{"compound": "V₃S₂", "space_group": "I4/mmm, #139", "system": "external pressure of 6 GPa", "method": "r2SCAN+D3(BJ)", "remark": "without LO-TO splitting", "highest optical phonon frequency at Γ [1/cm]": 426}